Simulation summary

reduced-density amorphous InGaZnO₄ (ρ = 5.24 g cm⁻³), In atom (bonded to 4 O; to 5 O without the defect; 2.44 Å from the defect) at an O vacancy holding two H (charge 0; as two H on metals; the missing O was bonded to 2 In and 1 Ga; nearest metals Ga at 1.8 Å, In at 2.3 Å, In at 2.4 Å, Ga at 3.2 Å and Ga at 3.4 Å)
functional: r2SCAN
remark: not checked against measurements; a learned potential made the glass; with the core hole its sign may differ
initial-state contribution to the In 1s binding energy shift from the average over In atoms in the defect-free film: 0.54 eV
initial-state In 1s core-level binding energy shift relative to the same atom in the defect-free structure: 0.63 eV